compound	space group	case	method	remark	result
Ba3Hf2O7	I4/mmm	-	MACE-MPA-0 (machine-learned potential)	-	V/N 16.2 A^3/atom
cadmium mercury zinc telluride (CdHgZnTe3)	P3m1, trigonal	neutral vacancy on the Te sublattice (VTe) (site 6 of 6), 36 atoms per supercell, pure elements as reference	r2SCAN+rVV10+SOC	doubtful: it includes the strain energy of another functional's geometry	ΔEf 2.63 eV
Ba2CuGe2O7	P-421m	(100) surface, 8.5 Å film	r2SCAN+rVV10	-	EA 3.28 eV
lithium strontium ruthenium oxide (LiSr2RuO6)	I4/m, tetragonal	(100) face, slab thickness = 10.9 Å	PBEsol+DMFT	-	largest paramagnetic-state d-shell local moment at long times 1.342 μ_B; largest instantaneous d-electron local moment 2.017 μ_B
CdIn2GeN4	I-42m, tetragonal	neutral interstitial Cd (Cd_i), 32 atoms per supercell, pure elements as reference	TPSS	doubtful: it includes the strain energy of another functional's geometry	ΔEf 5.69 eV
niobium vanadium oxide (NbVO5)	Pnma, orthorhombic	Ir on the Nb site (Ir_Nb), site fraction 1/4	PBEsol0	-	total spin moment ms of the cell 2 μ_B; maximum site-projected spin moment 0.918 μ_B
IrRh2Zn intermetallic	I-4m2, tetragonal	(100) face, slab thickness = 5.7 Å	DFT-HSE06	-	N(E) within ~0.2 eV of EF 0.658 states/eV per atom
Rh3Ga intermetallic	I4/mmm, tetragonal	(100) face, slab thickness = 7.7 Å	rMS-RPBEl	doubtful: it includes the strain energy of another functional's geometry	surface energy 2.22 J m⁻²
RuCoAl intermetallic	Cmcm, orthorhombic	-	DFT-PBEsol	-	computed energy gap 0.00 eV
NiAs-type aluminum arsenide	P6_3/mmc, hexagonal	Cu on the Al site (CuAl), doped with 8.33% copper	DFT-PBEsol	-	N(E) within ~0.4 eV of EF 0.341 states/eV per atom
LiBaOH	P4/nmm	neutral O vacancy, 32-atom cell, from the pure elements	DFT-r2SCAN	-	ΔEf 6.77 eV
TiNbMnRu intermetallic	P4mm, tetragonal	-	DFT-PBEsol	-	c33 439.1 GPa; c44 71.39 GPa; Hill-averaged Poisson ratio 0.311; longitudinal wave velocity of the polycrystalline aggregate 6.473 km/s; polycrystalline transverse sound velocity 3.387 km/s; Debye temperature (elastic) 467.5 K
zirconium vanadium oxide (ZrVO4)	C2/m, monoclinic	F on the O site (F_O) (site 2 of 4), doped with 12.5% fluorine	BLYP+U	-	total spin moment ms of the cell 3 μ_B; maximum site-projected spin moment 1.876 μ_B
VCr2Pd	Ama2	-	DFT-r2SCAN	doubtful	total magnetic moment per atom 0.58 μB per atom
scandium copper hafnium sulfide (ScCuHfS4)	Imma, orthorhombic	-	DFT-r2SCAN	-	cell length a 7.346 angstrom; lattice parameter b 7.346 angstrom; unit-cell parameter c 10.39 angstrom
PdSnSe4	P21/c	-	DFT-HSE06	doubtful: it includes the strain energy of another functional's geometry	E_form -0.20 eV atom⁻¹
Cs2KHSe2O8	C2/m	-	HISS	doubtful: it includes the strain energy of another functional's geometry	formation energy referenced to the C2/m phases of Cs3HSe2O8 and K3HSe2O8 1.643 meV/atom
SnTe2 (tin ditelluride)	Pa-3, cubic	(110) face, slab thickness = 5.3 Å	DFT-PBEsol	-	surface energy 0.22 J m⁻²
breyite (calcium metasilicate)	P-1, triclinic	Sb on the Si site (SbSi) (site 1 of 3), site fraction 1/6	WC	doubtful: it includes the strain energy of another functional's geometry	energy of substitution 7.06 eV
Ta4NbCN4	P3m1, trigonal	neutral vacancy on the Ta sublattice (VTa) (site 2 of 4), 40 atoms per supercell, pure elements as reference	TPSS	doubtful: it includes the strain energy of another functional's geometry	ΔEf 3.79 eV
ordered Ta0.375Nb0.625P	Amm2, orthorhombic	W on the Nb site (WNb) (site 3 of 4), site fraction 1/10	DFT-r2SCAN	-	cell length a 3.331 angstrom; lattice parameter b 6.652 angstrom; unit-cell parameter c 22.78 angstrom; avg. dopant–NN distance (6 neighbors) 2.505 angstrom; atomic volume change ΔΩ/Ω0 -0.793 %
gadolinium scandium antimonide (GdScSb)	P4/nmm, tetragonal	(001) face, slab thickness = 8.2 Å	DFT-PBEsol	-	surface energy 0.85 J m⁻²
potassium cadmium lead oxide (K2CdPbO4)	P2/m, monoclinic	neutral vacancy on the K sublattice (VK) (site 1 of 2), 32 atoms per supercell, pure elements as reference	DFT-HSE06	doubtful: it includes the strain energy of another functional's geometry	ΔEf 3.72 eV
tantalum aluminum silicide (Ta4AlSi)	I422, tetragonal	Ti on the Ta site (TiTa), site fraction 1/16	DFT-HSE06	-	N(E) within ~0.4 eV of EF 0.458 states/eV per atom
PtPdSe2S2	C2/m, monoclinic	-	OFR2	doubtful: it includes the strain energy of another functional's geometry	formation energy referenced to the C2/m phases of PtPdS4 and PtPdSe4 -0.129 meV/atom
ordered Si0.5Ge0.25Sn0.25	Ama2, orthorhombic	C on the Ge site (CGe), site fraction 1/8	PET-OMAD-S+D3(BJ) (machine-learned potential)	-	energy of substitution 1.57 eV
Ta4VMo	-	(110) film, about 9 Å thick, with Cr for the outermost V	DFT-PBEsol	-	N(E) within ~0.2 eV of EF 0.971 states/eV per atom
magnesium iron rhodium germanide (Mg2FeRh4Ge)	P4/mmm, tetragonal	neutral Ge on the Fe site (GeFe), 32-atom simulation cell	DFT-r2SCAN	-	average outward displacement of the defect's nearest neighbors -0.025 angstrom; largest displacement of a host atom 0.028 angstrom
L12 Ni3Sn	Pm-3m	V substituting for Sn, 1 in 8	vdW-DF3-opt1	doubtful: it includes the strain energy of another functional's geometry	energy of substitution -0.26 eV
Mg2IrZn2 intermetallic	C2/c, monoclinic	(001) face, slab thickness = 9.9 Å	DFT-PBEsol	-	N(E) within ~0.2 eV of EF 0.341 states/eV per atom
rhodium zinc antimonide (Rh4Zn3Sb)	I4/mmm, tetragonal	Pb on the Sb site (PbSb), site fraction 1/4	DFT-r2SCAN	-	N(E) within ~0.4 eV of EF 0.254 states/eV per atom
GeBi2S2Te2	R3m, rhombohedral	Cd on the Bi site (CdBi) (site 1 of 2), site fraction 1/8	mBEEF	-	computed largest spacing between adjacent energy levels near the Fermi level 0.753 eV; computed electronic gap between occupied and empty levels 0.000 eV